Calculated properties

compound  space group  case  functional  result
LaNb₃O₆  P6₃/mcm  -  r2SCAN  density 6.25 g/cm³; energy above competing phases -46 meV/atom; cohesive energy 7.02 eV/atom
Fe₃Ge₄RuZr₄  P4̄2m  -  r2SCAN  density 7.74 g/cm³; energy above competing phases 35 meV/atom; cohesive energy 5.52 eV/atom; states at Fermi level 0.44 per eV per atom
NaWO3  Pm-3m  -  r2SCAN  density 7.27 g/cm³; cohesive energy 5.80 eV/atom; states at Fermi level 0.192 per eV per atom
CGeSc₂  P6₃/mmc  -  r2SCAN  density 4.35 g/cm³; energy above competing phases 26 meV/atom; cohesive energy 5.64 eV/atom; states at Fermi level 0.17 per eV per atom
Li2Mg5Ti3O5N3F2  P4/mmm  -  r²SCAN+rVV10  density 3.99 g/cm³; energy above competing phases 50 meV/atom; cohesive energy 5.59 eV/atom; states at Fermi level 0.12 per eV per atom
Ir₁₄Mo₁₀Ru₁₅Zn₂₁  C2/m  NM calculation  r2SCAN  density 12.90 g/cm³; cohesive energy 4.89 eV/atom; states at Fermi level 0.521 per eV per atom
Au₂B₄NbTi₂  R3̄m  NM calculation  r2SCAN  density 9.77 g/cm³; cohesive energy 5.99 eV/atom; states at Fermi level 0.386 per eV per atom
As₃BaIr  I4mm  -  r2SCAN  density 8.61 g/cm³; energy above competing phases 185 meV/atom; cohesive energy 4.22 eV/atom; states at Fermi level 0.25 per eV per atom
Ba₆O₂₄PdSn₈Sr  Amm2  -  r²SCANh  density 7.01 g/cm³
N₂ThY  R3̄m  -  r²SCAN+rVV10  density 9.11 g/cm³; energy above competing phases 31 meV/atom; cohesive energy 6.96 eV/atom; states at Fermi level 0.26 per eV per atom
Ga₇Sn₈Ti₂₀  Pmma  -  r2SCAN  density 6.46 g/cm³; energy above competing phases 22 meV/atom; cohesive energy 4.47 eV/atom; states at Fermi level 0.60 per eV per atom
Ba₂GaO₆Ta  Fm3̄m  -  r2SCAN  density 7.88 g/cm³; energy above competing phases -13 meV/atom; cohesive energy 6.20 eV/atom
BBa₂O₁₂Si₂Y₃  P2₁/m  -  r2SCAN  density 4.91 g/cm³; energy above competing phases 64 meV/atom; cohesive energy 6.67 eV/atom
Ag₂O₇Rh₂  Fd3̄m  -  SCAN  density 7.11 g/cm³; states at Fermi level 0.46 per eV per atom
O₄PtS  C2/c  -  r2SCAN  density 5.65 g/cm³; energy above competing phases 25 meV/atom; cohesive energy 4.29 eV/atom
H₂O₂PtS₂Sr₂  C2/m  -  r2SCAN  density 5.16 g/cm³; energy above competing phases 39 meV/atom; cohesive energy 4.56 eV/atom